[HSE06] Ti2WMoTe8 [Pmm2], Ta substituting for Mo, 1 in 4: density of states N(E) averaged over approximately EF ± 0.4 eV = 0.398 states/eV per atom
[r2SCAN] hexagonal YCuAl [P-62m]: density of states N(E) averaged over approximately EF ± 0.4 eV = 0.505 states/eV per atom
[HSE06] hexagonal Rh2Al5 [P63/mmc], Ga_{Al} defect (next to 6 Al and 6 Rh), 1 in 20: density of states N(E) averaged over approximately EF ± 0.4 eV = 0.116 states/eV per atom
[PBEsol] rhombohedral Ba6PtAu2P [R3], neutral Vac_{Au} defect (site 2 of 2), 40-atom cell: density of states N(E) averaged over approximately EF ± 0.4 eV = 0.782 states/eV per atom
[HSE06] tetragonal Mg2Sc3Hf [P4/mmm]: density of states N(E) averaged over approximately EF ± 0.4 eV = 0.682 states/eV per atom
[r2SCAN] tetragonal Mg2TiPd9 [P4/mmm], W_{Ti} defect, 1 in 4: density of states N(E) averaged over approximately EF ± 0.4 eV = 0.754 states/eV per atom
[PBEsol] tetragonal Zr4Ru5Ga [P4/mmm]: density of states N(E) averaged over approximately EF ± 0.4 eV = 0.319 states/eV per atom
[HSE06] Zr3Mn8Ga [P3m1], neutral Zr vacancy (next to 1 Ga, 12 Mn and 3 Zr), 36-atom cell: density of states N(E) averaged over approximately EF ± 0.4 eV = 0.494 states/eV per atom, spin polarization ratio near the Fermi energy = -30.47 %
[optB88-vdW] tetragonal HfCuAl5 [P4/mmm], neutral Cu_{Hf} defect, 28-atom cell: density of states N(E) averaged over approximately EF ± 0.4 eV = 0.379 states/eV per atom
[optB86b-vdW] Pt2Cu5Zn [Pbam]: density of states N(E) averaged over approximately EF ± 0.4 eV = 0.249 states/eV per atom
[r2SCAN+SOC] Y3AsTe2 [P-3m1], La substituting for Y (next to 3 As and 3 Te), 1 in 12: density of states N(E) averaged over approximately EF ± 0.4 eV = 0.479 states/eV per atom
[PBEsol] orthorhombic Ti3CuAl8 [Imm2], neutral Vac_{Ti} defect (site 2 of 3), 24-atom cell: density of states N(E) averaged over approximately EF ± 0.4 eV = 0.499 states/eV per atom
[HISS] modified-fluorite ruthenium dioxide, Cu_{Ru} defect, 1 in 8: density of states N(E) averaged over approximately EF ± 0.4 eV = 0.275 states/eV per atom
[LDA] trigonal TiMo3S2Se6 [P3m1], neutral Vac_{S} defect (site 1 of 2), 48-atom cell: density of states N(E) averaged over approximately EF ± 0.4 eV = 0.233 states/eV per atom
[optPBE-vdW] Cu2Sb-type manganese aluminum germanide: density of states N(E) averaged over approximately EF ± 0.4 eV = 0.543 states/eV per atom, spin polarization ratio near the Fermi energy = -41.02 %, largest local spin magnetic moment μ_spin = 1.740 μB [measured: ordered moment 1.7 μB (Cu2Sb type, for Mn, M(I) site)]
[r2SCAN] orthorhombic Au2Cu3Zn3 [Pmmm], neutral Vac_{Au} defect, 32-atom cell: density of states N(E) averaged over approximately EF ± 0.4 eV = 0.281 states/eV per atom
[HISS] monoclinic zirconium ditelluride [C2/m], Sb_{Te} defect, 1 in 24: density of states N(E) averaged over approximately EF ± 0.4 eV = 0.139 states/eV per atom
[optB88-vdW] fcc silver, Pt_{Ag} defect, 3.7% Pt (remark: doubtful): density of states N(E) averaged over approximately EF ± 0.4 eV = 0.334 states/eV per atom
[OFR2] Hf4Nb2Al3C3 [C2/c], neutral C interstitial, 24-atom cell: density of states N(E) averaged over approximately EF ± 0.4 eV = 0.368 states/eV per atom
[LDA] orthorhombic IrCoRhAl4 [Amm2]: density of states N(E) averaged over approximately EF ± 0.4 eV = 0.424 states/eV per atom
[optB88-vdW] rhombohedral Co3Cu4 [R-3m], Ni_{Co} defect (site 2 of 2), 16.7% Ni: density of states N(E) averaged over approximately EF ± 0.4 eV = 0.912 states/eV per atom, spin polarization ratio near the Fermi energy = -52.00 %, total spin moment per cell = 7.491 μB, largest local spin magnetic moment μ_spin = 1.566 μB
[PBEsol] Mn7Fe9 [Pm-3m], Cr substituting for Fe (next to 8 Fe), 1 in 18: density of states N(E) averaged over approximately EF ± 0.4 eV = 1.286 states/eV per atom, spin polarization ratio near the Fermi energy = 52.64 %, total spin moment per cell = 48.76 μB, largest local spin magnetic moment μ_spin = 2.203 μB
[r2SCAN+rVV10+SOC] rhombohedral ordered PdGa0.25Al0.75 [R3], neutral Ga_{Pd} defect (13-fold site), 32-atom cell: density of states N(E) averaged over approximately EF ± 0.4 eV = 0.170 states/eV per atom
[HSE06] cubic Nb3Te [Pm-3n], Br_{Te} defect, 1 in 16: density of states N(E) averaged over approximately EF ± 0.4 eV = 0.445 states/eV per atom
[mTASK] trigonal Mg3RhAg2 [P-3m1]: density of states N(E) averaged over approximately EF ± 0.4 eV = 0.276 states/eV per atom
[rMS-RPBEl] orthorhombic Sr2Ir2CuSi3 [Amm2], neutral O_{i} defect, 32-atom cell: density of states N(E) averaged over approximately EF ± 0.4 eV = 0.373 states/eV per atom
[TM] hexagonal Zr10Ga3Bi3 [P-62m], neutral Ga_{Zr} defect (next to 3 Bi, 2 Ga and 10 Zr), 32-atom cell: density of states N(E) averaged over approximately EF ± 0.4 eV = 0.691 states/eV per atom
[r2SCAN] orthorhombic Sr2CuZn7 [C222], Ni_{Zn} defect (site 4 of 5), 1 in 21: density of states N(E) averaged over approximately EF ± 0.4 eV = 0.489 states/eV per atom
[BEEF-vdW] SrMg4Zn [Pmma]: density of states N(E) averaged over approximately EF ± 0.4 eV = 0.484 states/eV per atom
[LDA] hexagonal Zr3CuAl3Ge2 [P-62m], Ga_{Ge} defect, 1 in 6: density of states N(E) averaged over approximately EF ± 0.4 eV = 0.399 states/eV per atom
[r2SCAN] A15 V3Ge [Pm-3n]: density of states N(E) averaged over approximately EF ± 0.4 eV = 1.199 states/eV per atom
[LDA] trigonal TiMoTe4 [P-3m1], I_{Te} defect (site 1 of 4), 1 in 24: density of states N(E) averaged over approximately EF ± 0.4 eV = 0.418 states/eV per atom